Simulation summary

We ran PET-OMat-S (machine-learned potential) on TaReAl10 (P312) and found that its ΔEf is -0.19 eV/atom.

When In8Se5S3 (Cm) is calculated with r2SCAN+D3(BJ), the ΔEf is -0.69 eV/atom.